Crystal & Symmetry & Case & Functional & Remark & net magnetic moment μ [μB per atom] \\
\hline
RuFe₂ZnC & P4/mmm & uniaxially strained by +3.6% along [001], zero transverse strain & PBEsol & - & 0.78 \\
Fe₂Pt₃Ni₇ & C2/m & - & r²SCAN & - & 1.10 \\
Mn₂Au₄Cu₃ & C2/m & - & HISS & - & 1.03 \\
PuB2C & R-3m & +3% biaxial strain in the (10-10) plane & r²SCAN & - & 1.19 \\
Sr₃Au₂Fe₂O₅Se₂ & I4/mmm & - & LDA & - & 0.52 \\
VTeS & P2/m & ferromagnetic (010) sheets with alternating magnetization & r²SCAN+D3(BJ) & - & 0.02 \\
ordered MnAl₁.₅Ga₁.₅ & C222 & biaxially strained by -2.4% in the (001) plane & PBEsol & - & 0.44 \\
Ti2FeN & P63/mmc & on the lattice of Hf2FeN & PBEsol & - & 0.31 \\
Cr₂TaZrC₄ & P2/m & - & PBEsol+SOC & not the ground state & 0.44 \\
MnFe11Ir4 & Pm-3m & +1.6% biaxial strain in the (001) plane & PBEsol & - & 2.14 \\
Mn₂CuNiSe₄ & P4̄2m & - & PBEsol & - & 0.88 \\
hematophanite (Pb₄Fe₃O₈Cl) & - & - & HSE06 & - & 0.94 \\
YMnFeSi₂ & C2 & - & optPBE-vdW & - & 0.48 \\
CsInVCl6 & P312 & spins parallel & HLE16 & - & 0.33 \\
C10H24Cu2N4O8 & P-1 & at 2 GPa & rev-vdW-DF2+U & not the ground state & 0.04 \\
LiMnAs & P4/nmm & biaxially strained by +0.5% in the (100) plane & LDA & - & 0.00 \\
Mn₂CoAl₃ & P4/mmm & biaxially strained by -1.5% in the (001) plane & rSCAN & - & 0.83 \\
ScCr₂Ge₂ & I4/mmm & biaxially strained by -1% in the (001) plane & HSE06 & - & 0.00 \\
Mg₂CuHg₃O₆ & C2/m & - & PBEsol+SOC & - & 0.08 \\
Ti₂Pd₄Ni₂B & I4/mmm & - & BEEF-vdW & - & 0.31 \\
BiCo₂F₉ & P321 & - & r²SCAN & - & 0.67 \\
Ru₃RhCo₆ & P3m1 & - & r²SCAN & - & 1.01 \\
MgTaCo₂ & Fm3̄m & at the lattice parameters of MgZrCo₂ & PBEsol & - & 0.25 \\
Cd₂CrAl₃O₈ & R3̄m & under +3.38% shear between [112̄0] and [0001] & PBEsol+U & - & 0.21 \\